SnGeBi4Te8, nanosheet; PBEsol; theoretical band gap: 0.60 eV
WMoS4, sheet, -1% biaxial strain in its plane; GFN1-xTB (tight binding); theoretical direct gap Eg,dir: 1.868 eV